According to N12-SX, a (100)-oriented PbCs$_{2}$F$_{2}$Cl$_{2}$ surface in I4/mmm (4.9 Å thick layer) has an electron affinity χ of 1.1 eV.

According to r2SCAN+D4, the (100) surface of CdZn2S3 in Imm2 (9.7 Å film) has an electron affinity χ of 3.7 eV.

At the PBEsol+D3(BJ) level, the (11-20) surface of Al4P2AsSb in P3m1 (10.0 Å film) shows an electron affinity χ of 4.0 eV.

At the r2SCAN+SOC level, the (100) surface of BaSrSi in Pnma (8.4 Å film) shows an electron affinity χ of 1.6 eV.

According to HISS, a (11-20)-oriented yttrium fluoroselenide surface in P6$_{3}$/mmc (7.9 Å thick layer) has an electron affinity χ of 3.0 eV.

According to HSE06, a (010)-oriented SnAg$_{2}$SSe$_{2}$ surface in Cmc2$_{1}$ (3.6 Å thick layer) has an electron affinity χ of 3.9 eV.

According to OFR2, a (110)-oriented ordered Mg$_{0.5}$Zn$_{0.5}$Se surface in I-42d (4.1 Å thick layer) has an electron affinity χ of 3.2 eV.

According to HSEsol, a (010)-oriented Zn$_{4}$MgSe$_{4}$Te surface in Imm2 (8.2 Å thick layer) has an electron affinity χ of 3.5 eV.

According to r2SCAN, a (100)-oriented AuAgFr$_{2}$Cl$_{6}$ surface in I4/mmm (3.6 Å thick layer) has an electron affinity χ of 4.9 eV.

At the AM05 level, the (010) surface of Sr2GeO4 in P21/m (14.6 Å film) shows an electron affinity χ of 2.0 eV.

According to r2SCAN, the (100) surface of PbB2Se4 in I422 (7.4 Å film) has an electron affinity χ of 3.9 eV.

At the r2SCAN+rVV10 level, the (001) surface of Pb2O3 in Pnma (8.8 Å film) shows an electron affinity χ of 4.2 eV.

At the optB88-vdW level, a 2D sheet of triclinic ordered ReS₀.₅Se₁.₅ in No. 2 (1L) shows an electron affinity χ of 4.1 eV.

At the LDA level, the (010) surface of Ga3NP2 in Imm2 (5.5 Å film) shows an electron affinity χ of 5.2 eV.

According to r2SCAN+rVV10, a two-dimensional structure of MgPSe$_{3}$ in R-3 (3-layer) has an electron affinity χ of 3.8 eV.

At the HISS+SOC level, a (100)-oriented Pb$_{7}$S$_{2}$Se$_{2}$Te$_{3}$ surface in P-1 (8.9 Å thick layer) shows an electron affinity χ of 4.4 eV.

At the r2SCAN level, the (010) surface of IrSbS in Pca21 (6.0 Å film) shows an electron affinity χ of 4.5 eV.

According to vdW-DF2, a (010)-oriented Bi$_{2}$SSe$_{2}$ surface in Pnma (8.1 Å thick layer) has an electron affinity χ of 4.3 eV.

According to AM05, a (101)-oriented Bi$_{2}$Mg$_{2}$Ba surface in I4/mmm (4.4 Å thick layer) has an electron affinity χ of 2.5 eV.

According to HISS, a (010)-oriented IrBa$_{3}$O$_{6}$ surface in C2/m (9.0 Å thick layer) (remark: not the ground state; doubtful: the cells may differ in a second way, such as a distortion that only some of them made, so their differences needn't come from the stated change) has an electron affinity χ of 3.8 eV.

At the sX-LDA level, a (010)-cut slab of strontium metatantalate (thickness: approx. 8 Å, indexing: ordered cell, substitution: Sb for outermost Ta) shows an electron affinity χ of 4.1 eV.

At the PBEsol level, a (010)-oriented HgAg$_{2}$SiSe$_{3}$Te surface in Cm (16.7 Å thick layer) shows an electron affinity χ of 4.9 eV.

At the HISS level, a (10-10)-oriented scandium(III) sulfide surface in R-3c (7.4 Å thick layer) shows an electron affinity χ of 4.2 eV.

According to WC, the (11-20) surface of Y2SSeH2 in P-3m1 (7.5 Å film) has an electron affinity χ of 3.2 eV.